| Compound | Symmetry | Theory | Remark | Result |
|---|---|---|---|---|
| Ba1 Bi1 Pb1 Sb1 | Pmmm, No. 47 | r2SCAN+rVV10 | - | volume 32.4 Å³ per atom |
| KH2Cl3 | Imm2 | HSE06 | - | calculated band gap 7.08 eV |
| cubic double perovskite Ba$_2$LuBiO$_6$ | - | r²SCAN | without LO-TO splitting | highest zone-center phonon frequency 706 cm⁻¹ |
| H4 Mg1 Sc1 | R$\bar{3}$m, No. 166 | r²SCAN | - | formation energy -0.46 eV per atom |
| H1 Rb1 Se1 | P2$_1$/m, No. 11 | r²SCAN | - | density 3.12 g/cm³; energy above competing phases -88 meV/atom; cohesive energy 2.70 eV/atom |
| Cs1 O12 Se2 V3 | P6$_3$, No. 173 | r²SCAN | - | electronic permittivity 4.21; lowest optical vibration at Γ 49 cm⁻¹; highest vibration at Γ, with the longitudinal shift 974 cm⁻¹; mean frequency of the polar vibrations 142 cm⁻¹ |
| Hg5 Sr1 | P6/mmm, No. 191 | r²SCAN | - | highest vibration at Γ, without the longitudinal shift 128 cm⁻¹; lowest optical vibration -41 cm⁻¹ |
| rock salt MgS | Fm$\bar{3}$m, No. 225 | r²SCAN | - | net magnetic moment 0.00 μB per atom |
| Al1 Hg1 In1 S4 | I$\bar{4}$, No. 82 | r2SCAN with spin-orbit coupling | - | linear coefficient of the valence edge's spin splitting in r2SCAN 0.13 eV Å; valley splitting of the valence edge in r2SCAN 0.000 meV |
| Al3 Ge2 La3 Pd1 | P$\bar{6}$2m, No. 189 | r²SCAN | - | net magnetic moment 0.00 μB per atom |
| In1 N5 P2 Si1 | P2$_1$2$_1$2$_1$, No. 19 | r2SCAN with independent particles and HSE06's gap | - | electronic permittivity by independent particles 5.32; Abbe number 15.3; spread of the onset of absorption between polarisations 0.45 eV; limiting solar efficiency of a film 500 nm thick 3.2 %; absorption coefficient at 589 nm 0.00 per μm |
| Al1 P1 S4 | I222, No. 23 | rev-vdW-DF2 | - | density 2.12 g/cm³; energy above competing phases 14 meV/atom |
| Li1 O4 V1 Zn1 | P2$_1$, No. 4 | GW (G0W0@r2SCAN) | - | calculated band gap 5.86 eV |
| C1 Ca2 N1 O5 Re1 | Pm, No. 6 | r2SCAN+rVV10 | - | volume 15.9 Å³ per atom |
| Al1 Au1 S2 | I$\bar{4}$2d, No. 122 | the Wannier-Mott model (on r2SCAN's masses and permittivity) | - | radius of the exciton by the Wannier-Mott model 23.4 Å; binding energy of the exciton by the Wannier-Mott model 0.046 eV |
| Al7 Hf6 | R$\bar{3}$m, No. 166 | PBEsol, Reuss's bound at 300 K | - | Reuss bulk modulus at 300 K by PBEsol 118.9 GPa |